First-principles data

Calculations on the gas-phase reaction Mo(NtBu)2(NEtMe)2 → Mo(NtBu)2(NEtMe) + NEtMe with PBE0-D3(BJ) yield a R(Mo-N_LG) in the reactant, LG = leaving group of 1.960 Å, a total WMBO to the leaving ligand of 0.86, a relaxed bond stiffness (inverse compliance) of the bond being cleaved of 330 N/m, a Σq_Bader over the atoms of the leaving ligand, reactant state of -0.46 e and a bond snapping energy (electronic, unrelaxed fragments) of 338 kJ/mol.
Calculations on the gas-phase reaction MoCl5(py) → MoCl5 + pyridine (py: pyridine) with PBE0-D3(BJ) yield a R(Mo-N_LG) in the reactant, LG = leaving group of 2.295 Å, a total WMBO to the leaving ligand of 0.34, a relaxed bond stiffness (inverse compliance) of the bond being cleaved of 110 N/m, a Σq_Bader over the atoms of the leaving ligand, reactant state of 0.15 e and a bond snapping energy (electronic, unrelaxed fragments) of 162 kJ/mol.
With PBE0-D3(BJ), we obtain for the gas-phase reaction Mo(NMe2)4 → Mo(NMe2)3 + NMe2 a R(Mo-N_LG) in the reactant, LG = leaving group of 1.934 Å, a total WMBO to the leaving ligand of 0.99, a relaxed bond stiffness (inverse compliance) of the bond being cleaved of 339 N/m, a Σq_Bader over the atoms of the leaving ligand, reactant state of -0.47 e and a bond snapping energy (electronic, unrelaxed fragments) of 368 kJ/mol.
Calculations on the gas-phase reaction MoO2Cl2(NH2Me) → MoO2Cl2 + MeNH2 with PBE0-D3(BJ) yield a R(Mo-N_LG) in the reactant, LG = leaving group of 2.285 Å, a total WMBO to the leaving ligand of 0.36, a relaxed bond stiffness (inverse compliance) of the bond being cleaved of 108 N/m, a Σq_Bader over the atoms of the leaving ligand, reactant state of 0.18 e and a bond snapping energy (electronic, unrelaxed fragments) of 153 kJ/mol.
Calculations on the gas-phase reaction MoCl5(NHMe2) → MoCl5 + HNMe2 with PBE0-D3(BJ) yield a R(Mo-N_LG) in the reactant, LG = leaving group of 2.352 Å, a total WMBO to the leaving ligand of 0.36, a relaxed bond stiffness (inverse compliance) of the bond being cleaved of 88 N/m, a Σq_Bader over the atoms of the leaving ligand, reactant state of 0.17 e and a bond snapping energy (electronic, unrelaxed fragments) of 172 kJ/mol.
Calculations on the gas-phase reaction Mo(CO)5(NMe3) → Mo(CO)5 + NMe3 with PBE0-D3(BJ) yield a R(Mo-N_LG) in the reactant, LG = leaving group of 2.397 Å, a total WMBO to the leaving ligand of 0.24, a relaxed bond stiffness (inverse compliance) of the bond being cleaved of 91 N/m, a Σq_Bader over the atoms of the leaving ligand, reactant state of 0.09 e and a bond snapping energy (electronic, unrelaxed fragments) of 143 kJ/mol.
With PBE0-D3(BJ), we obtain for the gas-phase reaction MoO(NH2)4 → MoO(NH2)3 + NH2 a R(Mo-N_LG) in the reactant, LG = leaving group of 1.981 Å, a total WMBO to the leaving ligand of 0.84, a relaxed bond stiffness (inverse compliance) of the bond being cleaved of 266 N/m, a Σq_Bader over the atoms of the leaving ligand, reactant state of -0.50 e and a bond snapping energy (electronic, unrelaxed fragments) of 348 kJ/mol.
Calculations on the gas-phase reaction MoCl3(NMe2)2 → MoCl3(NMe2) + NMe2 with PBE0-D3(BJ) yield a R(Mo-N_LG) in the reactant, LG = leaving group of 1.888 Å, a total WMBO to the leaving ligand of 1.20, a relaxed bond stiffness (inverse compliance) of the bond being cleaved of 212 N/m, a Σq_Bader over the atoms of the leaving ligand, reactant state of -0.19 e and a bond snapping energy (electronic, unrelaxed fragments) of 311 kJ/mol.